Q: What does transition-state theory on rev-vdW-DF2 on r2SCAN+rVV10 geometries give for one He atom in organosilicate glass (SiCOH) with two methyl groups to three Si (modelled as Si27C18O45H54) (remark: not checked against measurements; the glass is a bond-switching model; uncertain by an order of magnitude or more; a real film may be far more permeable; in some cells the gas only turns or shifts at the saddle, or a lower path may be missing, or what the saddle joins is unconfirmed, or the barrier is only a lower bound for its path)?
A: The common logarithm of the infinite-dilution permeability in mol m⁻¹ s⁻¹ Pa⁻¹ at T = 25 °C (median of 5 supercells) is -14.7, the common logarithm of the infinite-dilution permeability in mol m⁻¹ s⁻¹ Pa⁻¹ at T = 200 °C (median of 5 supercells) is -13.9 and the common logarithm of the infinite-dilution permeability in mol m⁻¹ s⁻¹ Pa⁻¹ at T = 400 °C (median of 5 supercells) is -13.5.

Task: estimate the transition-state theory on r2SCAN+rVV10 result for one CO2 molecule in amorphous Si4O5N2 (at one cell's bottleneck, in a ring of 8 Si, 4 N and 4 O atoms, centred 1.93 Å from the nearest atom of the undisturbed glass, closest contact C to O 2.29 Å) (remark: not checked against measurements; a learned potential made the glass; for the intact gas, which may also react with the glass; uncertain by an order of magnitude or more; a real film may be far more permeable).
Answer: log10(P in mol/m/s/Pa) for the given cell, dilute-gas regime, 25 °C -63.5, log10(P in mol/m/s/Pa) for the given cell, dilute-gas regime, 200 °C -46.1, log10(P in mol/m/s/Pa) for the given cell, dilute-gas regime, 400 °C -37.3 and log10(P in mol/m/s/Pa) for the given cell, dilute-gas regime, 900 °C -28.2

Q: What does transition-state theory on r2SCAN+rVV10 give for one Kr atom in amorphous SiO2 with one OH group per six Si atoms (Si36O75H6 model) (bottleneck of one cell, d(center–nearest atom) = 0.87 Å in the unperturbed host, guest–host d_min = 2.74 Å for Kr···H) (remark: not checked against measurements; the glass is a bond-switching model; uncertain by an order of magnitude or more; a real film may be far more permeable)?
A: The log10(P in mol/m/s/Pa) for the given cell, dilute-gas regime, 200 °C is -24.6 and the log10(P in mol/m/s/Pa) for the given cell, dilute-gas regime, 400 °C is -21.4.

Task: estimate the transition-state theory on r2SCAN on r2SCAN+rVV10 geometries result for one Xe atom in organosilicate glass (SiCOH) with one methyl group to three Si (modelled as Si30C10O55H30) (remark: not checked against measurements; the glass is a bond-switching model; uncertain by an order of magnitude or more; a real film may be far more permeable; in some cells the top is approximate, as no saddle converged).
Answer: common logarithm of the infinite-dilution permeability in mol m⁻¹ s⁻¹ Pa⁻¹ at T = 25 °C (median of 5 supercells) -35.1, common logarithm of the infinite-dilution permeability in mol m⁻¹ s⁻¹ Pa⁻¹ at T = 200 °C (median of 5 supercells) -27.3 and common logarithm of the infinite-dilution permeability in mol m⁻¹ s⁻¹ Pa⁻¹ at T = 400 °C (median of 5 supercells) -23.4

Q: What does transition-state theory on r2SCAN on r2SCAN+rVV10 geometries give for one Ar atom in low-density non-crystalline SiO2 (remark: not checked against measurements; the glass is a bond-switching model; uncertain by an order of magnitude or more; a real film may be far more permeable; in some cells the top is approximate, as no saddle converged)?
A: The common logarithm of the infinite-dilution permeability in mol m⁻¹ s⁻¹ Pa⁻¹ at T = 25 °C (median of 5 supercells) is -17.3, the common logarithm of the infinite-dilution permeability in mol m⁻¹ s⁻¹ Pa⁻¹ at T = 200 °C (median of 5 supercells) is -16.0, the common logarithm of the infinite-dilution permeability in mol m⁻¹ s⁻¹ Pa⁻¹ at T = 400 °C (median of 5 supercells) is -15.3 and the common logarithm of the infinite-dilution permeability in mol m⁻¹ s⁻¹ Pa⁻¹ at T = 900 °C (median of 5 supercells) is -14.5.

Task: estimate the transition-state theory on r2SCAN+rVV10 result for one CO molecule in Si40C44H60 model of a-SiC:H at 42 at% H (bottleneck of one cell, d(center–nearest atom) = 1.62 Å in the unperturbed host, guest–host d_min = 2.02 Å for O···H) (remark: not checked against measurements; the glass is a bond-switching model; for the intact gas, which may also react with the glass; uncertain by an order of magnitude or more; a real film may be far more permeable).
Answer: log10(P in mol/m/s/Pa) for the given cell, dilute-gas regime, 25 °C -33.0, log10(P in mol/m/s/Pa) for the given cell, dilute-gas regime, 200 °C -26.6 and log10(P in mol/m/s/Pa) for the given cell, dilute-gas regime, 400 °C -23.3

Task: estimate the transition-state theory on r2SCAN+rVV10 result for one CO2 molecule in silicon oxycarbide (amorphous, 9 at% C, 0 at% H, model formula Si42C10O64) (remark: not checked against measurements; the glass is a bond-switching model; may hold only below about 10^3 Pa; for the intact gas, which may also react with the glass; uncertain by an order of magnitude or more; a real film may be far more permeable; in some cells one of the path's saddles is unconfirmed, so the barrier may be too low).
Answer: common logarithm of the infinite-dilution permeability in mol m⁻¹ s⁻¹ Pa⁻¹ at T = 25 °C (median of 5 supercells) -22.3

Q: What does transition-state theory on r2SCAN+rVV10 give for one CO2 molecule in amorphous C96H54 (a-C:H, [H] = 36 at.%) (bottleneck of one simulation box, all-C ring of size 24, nearest atom of the unperturbed glass 2.03 Å from the center, minimum guest–host separation r(O···H) = 1.91 Å) (remark: not checked against measurements; the glass is a bond-switching model; for the intact gas, which may also react with the glass; uncertain by an order of magnitude or more; a real film may be far more permeable)?
A: The log10(P in mol/m/s/Pa) for the given cell, dilute-gas regime, 200 °C is -25.4 and the log10(P in mol/m/s/Pa) for the given cell, dilute-gas regime, 400 °C is -22.5.

Task: estimate the transition-state theory on r2SCAN+rVV10 result for one Ar atom in amorphous SiCN:H dielectric whose H atomic fraction is 21% (represented by Si46N32C26H28) (remark: not checked against measurements; the glass is a bond-switching model; uncertain by an order of magnitude or more; a real film may be far more permeable).
Answer: common logarithm of the infinite-dilution permeability in mol m⁻¹ s⁻¹ Pa⁻¹ at T = 25 °C (median of 5 supercells) -59.7, common logarithm of the infinite-dilution permeability in mol m⁻¹ s⁻¹ Pa⁻¹ at T = 200 °C (median of 5 supercells) -42.9 and common logarithm of the infinite-dilution permeability in mol m⁻¹ s⁻¹ Pa⁻¹ at T = 400 °C (median of 5 supercells) -34.4

Task: estimate the transition-state theory on r2SCAN+rVV10 result for one HF molecule in hybrid organosilica glass (SiCOH) with CH2 substituted for one in four bridging oxygens (simulation cell Si32C16O48H32) (bottleneck geometry for a single cell: centre to nearest atom of the empty glass 2 Å, ring composition 7 Si, 1 C and 6 O, shortest guest–glass separation H···O 1.45 Å) (remark: not checked against measurements; the glass is a bond-switching model; uncertain by an order of magnitude or more; a real film may be far more permeable).
Answer: log10(P in mol/m/s/Pa) for the given cell, dilute-gas regime, 200 °C -18.0 and log10(P in mol/m/s/Pa) for the given cell, dilute-gas regime, 400 °C -17.2

Q: What does transition-state theory on rev-vdW-DF2 on r2SCAN+rVV10 geometries give for one HCl molecule in organosilicate glass (SiCOH) with CH3/Si = 1 (Si22C22O33H66 model) (remark: not checked against measurements; the glass is a bond-switching model; may hold only below about 10^5 Pa; uncertain by an order of magnitude or more; a real film may be far more permeable; in some cells a lower path may be missing, or the top is approximate, as no saddle converged, or one of the path's saddles is unconfirmed, so the barrier may be too low)?
A: The common logarithm of the infinite-dilution permeability in mol m⁻¹ s⁻¹ Pa⁻¹ at T = 25 °C (median of 5 supercells) is -17.1.

Q: What does transition-state theory on r2SCAN on r2SCAN+rVV10 geometries give for one triplet O2 molecule in hydrogenated amorphous silicon carbonitride (SiCN:H) with 39% H (modelled as Si36N22C28H54) (remark: not checked against measurements; the glass is a bond-switching model; the search can miss sites where the gas takes an electron or reacts; uncertain by an order of magnitude or more; a real film may be far more permeable)?
A: The common logarithm of the infinite-dilution permeability in mol m⁻¹ s⁻¹ Pa⁻¹ at T = 25 °C (median of 5 supercells) is -23.2, the common logarithm of the infinite-dilution permeability in mol m⁻¹ s⁻¹ Pa⁻¹ at T = 200 °C (median of 5 supercells) is -20.1 and the common logarithm of the infinite-dilution permeability in mol m⁻¹ s⁻¹ Pa⁻¹ at T = 400 °C (median of 5 supercells) is -18.5.

Task: estimate the transition-state theory on r2SCAN on r2SCAN+rVV10 geometries result for one Ar atom in a-SiOₓ (x = 1.75, Si40O70 model) (remark: not checked against measurements; the glass is a bond-switching model; uncertain by an order of magnitude or more; a real film may be far more permeable).
Answer: common logarithm of the infinite-dilution permeability in mol m⁻¹ s⁻¹ Pa⁻¹ at T = 200 °C (median of 5 supercells) -29.1, common logarithm of the infinite-dilution permeability in mol m⁻¹ s⁻¹ Pa⁻¹ at T = 400 °C (median of 5 supercells) -24.6 and common logarithm of the infinite-dilution permeability in mol m⁻¹ s⁻¹ Pa⁻¹ at T = 900 °C (median of 5 supercells) -20.1

Q: What does transition-state theory on r2SCAN on r2SCAN+rVV10 geometries give for one H2O molecule in silicon-rich hydrogenated amorphous silicon nitride (SiN:H) with 13% H (modelled as Si52N56H16) (remark: not checked against measurements; the glass is a bond-switching model; for the intact gas, which may also react with the glass; may be too low, as a cell with no path isn't counted; uncertain by an order of magnitude or more; a real film may be far more permeable)?
A: The log10 of the permeability in mol/(m s Pa) (dilute gas, 200 °C, median from one cell) is -64.0 and the log10 of the permeability in mol/(m s Pa) (dilute gas, 400 °C, median from one cell) is -49.9.

Q: What does transition-state theory on PBE0-D3(BJ) on r2SCAN+rVV10 geometries give for one H2 molecule in amorphous Ta2O5 network (remark: not checked against measurements; a learned potential made the glass; uncertain by an order of magnitude or more; a real film may be far more permeable; in some cells a lower path may be missing, or the top is approximate, as no saddle converged)?
A: The common logarithm of the infinite-dilution permeability in mol m⁻¹ s⁻¹ Pa⁻¹ at T = 25 °C (median of 5 supercells) is -31.2, the common logarithm of the infinite-dilution permeability in mol m⁻¹ s⁻¹ Pa⁻¹ at T = 200 °C (median of 5 supercells) is -24.7 and the common logarithm of the infinite-dilution permeability in mol m⁻¹ s⁻¹ Pa⁻¹ at T = 400 °C (median of 5 supercells) is -21.5.

Task: estimate the transition-state theory on r2SCAN+rVV10 result for one H2O molecule in amorphous hydrogenated silicon nitride (SiN:H) with 20 atomic percent hydrogen (simulation cell Si44N62H26) (at the limiting aperture of a single model cell, centered 0.76 Å from the closest atom of the undeformed glass, with a nearest contact of 1.76 Å from diffusant H to network H) (remark: not checked against measurements; the glass is a bond-switching model; may hold only below about 10^1 Pa; for the intact gas, which may also react with the glass; the gas reacts beyond the saddle; uncertain by an order of magnitude or more; a real film may be far more permeable).
Answer: log10(P in mol/m/s/Pa) for the given cell, dilute-gas regime, 25 °C -62.1

Q: What does transition-state theory on r2SCAN+rVV10 give for one Kr atom in amorphous HfO2 (at one cell's bottleneck, in a ring of 5 Hf and 5 O atoms, centred 0.69 Å from the nearest atom of the undisturbed glass, closest contact Kr to Hf 2.53 Å) (remark: not checked against measurements; a learned potential made the glass; bonds of the glass change; a lower path may be missing; uncertain by an order of magnitude or more; a real film may be far more permeable)?
A: The log10(P in mol/m/s/Pa) for the given cell, dilute-gas regime, 25 °C is -125.9, the log10(P in mol/m/s/Pa) for the given cell, dilute-gas regime, 200 °C is -84.8 and the log10(P in mol/m/s/Pa) for the given cell, dilute-gas regime, 400 °C is -64.0.

Task: estimate the transition-state theory on r2SCAN+rVV10 result for one H2 molecule in amorphous MgSiO3 network (bottleneck geometry for a single cell: centre to nearest atom of the empty glass 1.1 Å, ring composition 3 Mg, 3 Si and 6 O, shortest guest–glass separation H···O 1.69 Å) (remark: not checked against measurements; a learned potential made the glass; bonds of the glass change; uncertain by an order of magnitude or more; a real film may be far more permeable).
Answer: log10(P in mol/m/s/Pa) for the given cell, dilute-gas regime, 25 °C -37.8, log10(P in mol/m/s/Pa) for the given cell, dilute-gas regime, 200 °C -28.8, log10(P in mol/m/s/Pa) for the given cell, dilute-gas regime, 400 °C -24.3 and log10(P in mol/m/s/Pa) for the given cell, dilute-gas regime, 900 °C -19.6

Q: What does transition-state theory on r2SCAN on r2SCAN+rVV10 geometries give for one Ar atom in amorphous SiBCN with 8% H (modelled as Si28B24N54C8H10) (remark: not checked against measurements; the glass is a bond-switching model; uncertain by an order of magnitude or more; a real film may be far more permeable)?
A: The common logarithm of the infinite-dilution permeability in mol m⁻¹ s⁻¹ Pa⁻¹ at T = 200 °C (median of 5 supercells) is -33.2 and the common logarithm of the infinite-dilution permeability in mol m⁻¹ s⁻¹ Pa⁻¹ at T = 400 °C (median of 5 supercells) is -27.5.

Q: What does transition-state theory on r2SCAN+rVV10 give for one Cl2 molecule in BPSG with an atomic ratio B:P:Si = 3:2:14 (modeled as Si28B6P4O75) (at one cell's bottleneck, in a ring of 7 Si, 3 B, 1 P and 11 O atoms, centred 1.73 Å from the nearest atom of the undisturbed glass, closest contact Cl to B 2.62 Å) (remark: not checked against measurements; the glass is a bond-switching model; bonds of the glass change; may hold only below about 10^5 Pa; uncertain by an order of magnitude or more; a real film may be far more permeable)?
A: The log10(P in mol/m/s/Pa) for the given cell, dilute-gas regime, 25 °C is -43.4.

Task: estimate the transition-state theory on r2SCAN+rVV10 result for one NO molecule in SiOCN glass (H atomic fraction 11%, model stoichiometry Si40O40N18C10H14) (at one cell's bottleneck, in a ring of 8 Si, 1 C, 2 N and 5 O atoms, centred 2.2 Å from the nearest atom of the undisturbed glass, closest contact O to H 2.24 Å) (remark: not checked against measurements; the glass is a bond-switching model; the search can miss sites where the gas takes an electron or reacts; the top is approximate, as no saddle converged; uncertain by an order of magnitude or more; a real film may be far more permeable).
Answer: log10(P in mol/m/s/Pa) for the given cell, dilute-gas regime, 200 °C -16.2 and log10(P in mol/m/s/Pa) for the given cell, dilute-gas regime, 400 °C -15.8

Task: estimate the transition-state theory on r2SCAN+rVV10 result for one Ar atom in borosilicate glass with an atomic ratio B:Si = 4:15 (modeled as Si30B8O72) (bottleneck in one amorphous cell, ringed by 7 Si, 3 B and 10 O atoms, centred 2.34 Å from the closest atom of the unperturbed matrix, shortest contact d(Ar–B) = 2.71 Å) (remark: not checked against measurements; the glass is a bond-switching model; may hold only below about 10^5 Pa; uncertain by an order of magnitude or more; a real film may be far more permeable).
Answer: log10(P in mol/m/s/Pa) for the given cell, dilute-gas regime, 25 °C -21.0

Q: What does transition-state theory on PBE0-D3(BJ) on r2SCAN+rVV10 geometries give for one Kr atom in amorphous Si3N4 network (remark: not checked against measurements; a learned potential made the glass; uncertain by an order of magnitude or more; a real film may be far more permeable; in some cells a lower path may be missing)?
A: The common logarithm of the infinite-dilution permeability in mol m⁻¹ s⁻¹ Pa⁻¹ at T = 25 °C (median of 5 supercells) is -157.1, the common logarithm of the infinite-dilution permeability in mol m⁻¹ s⁻¹ Pa⁻¹ at T = 200 °C (median of 5 supercells) is -104.5, the common logarithm of the infinite-dilution permeability in mol m⁻¹ s⁻¹ Pa⁻¹ at T = 400 °C (median of 5 supercells) is -77.9 and the common logarithm of the infinite-dilution permeability in mol m⁻¹ s⁻¹ Pa⁻¹ at T = 900 °C (median of 5 supercells) is -51.0.

Task: estimate the transition-state theory on r2SCAN+rVV10 result for one Ne atom in amorphous BN with sp² bonding (one cell's bottleneck, 6 B/6 N ring, center 1.88 Å from nearest undisplaced glass atom, min. contact Ne–B 2.17 Å) (remark: not checked against measurements; the glass is a bond-switching model; uncertain by an order of magnitude or more; a real film may be far more permeable).
Answer: log10(P in mol/m/s/Pa) for the given cell, dilute-gas regime, 25 °C -64.6, log10(P in mol/m/s/Pa) for the given cell, dilute-gas regime, 200 °C -45.8 and log10(P in mol/m/s/Pa) for the given cell, dilute-gas regime, 400 °C -36.4

Q: What does transition-state theory on r2SCAN+rVV10 give for one HF molecule in amorphous silicon oxyfluoride (SiOF) whose F atomic fraction is 7% (represented by Si36F8O68) (diffusion bottleneck of a single cell, in an Si7O7 ring, centered 2.06 Å from the closest atom of the guest-free glass, closest contact d(H–O) = 1.77 Å) (remark: not checked against measurements; the glass is a bond-switching model; may hold only below about 10^4 Pa; uncertain by an order of magnitude or more; a real film may be far more permeable)?
A: The log10(P in mol/m/s/Pa) for the given cell, dilute-gas regime, 25 °C is -14.9.

Task: estimate the transition-state theory on r2SCAN+rVV10 result for one H2O molecule in phosphosilicate glass with one P to eight Si (modelled as Si32P4O74) (at one cell's bottleneck, in a ring of 8 Si and 8 O atoms, centred 1.46 Å from the nearest atom of the undisturbed glass, closest contact H to O 1.56 Å) (remark: not checked against measurements; the glass is a bond-switching model; may hold only below about 10^4 Pa; a lower path may be missing; uncertain by an order of magnitude or more; a real film may be far more permeable).
Answer: log10(P in mol/m/s/Pa) for the given cell, dilute-gas regime, 25 °C -20.0

Q: What does transition-state theory on r2SCAN+rVV10 give for one H2 molecule in amorphous Ga2O3 network (diffusion bottleneck of a single cell, in an Ga5O5 ring, centered 1.68 Å from the closest atom of the guest-free glass, closest contact d(H–O) = 1.93 Å) (remark: not checked against measurements; a learned potential made the glass; bonds of the glass change; for the intact gas, which may also react with the glass; uncertain by an order of magnitude or more; a real film may be far more permeable)?
A: The log10(P in mol/m/s/Pa) for the given cell, dilute-gas regime, 25 °C is -51.3, the log10(P in mol/m/s/Pa) for the given cell, dilute-gas regime, 200 °C is -37.3 and the log10(P in mol/m/s/Pa) for the given cell, dilute-gas regime, 400 °C is -30.3.